| formula | system | theory | remark | result |
|---|---|---|---|---|
| elementary step N2O* → N2* + O* on CO-covered Ru(0001) with 7.9 preadsorbed CO per nm² | surface cell area 1.02 nm² | harmonic transition-state theory on RPBE//rev-vdW-DF2 | - | base-10 logarithm of the per-site reverse rate constant in s⁻¹ at 300 °C and unit coverages -10.6; log10 of the reactive sticking coefficient at 300 °C, neglecting site blocking by the layer -14.3 |
| the reaction MoHCp2* → MoH(Cp)* + (Cp)* on Si-terminated tetragonal MoSi2(112) | - | harmonic transition-state theory on RPBE//rev-vdW-DF2 | the surface itself rearranges | base-10 logarithm of the per-site reverse rate constant in s⁻¹ at 300 °C and unit coverages -9.2 |
| Mo(321): SiH3OC(CH3)(CHC(CH3)(O))* -> SiH2OC(CH3)(CHC(CH3)(O))* + H* | - | harmonic transition-state theory on optB88-vdW//rev-vdW-DF2 | the same calculation in rev-vdW-DF2 missed its lab check on barriers; it probably has a faster way to split | base-10 logarithm of the per-site reverse rate constant in s⁻¹ at 300 °C and unit coverages 0.5; base-10 logarithm of the reactive sticking coefficient at 300 °C 0.0 |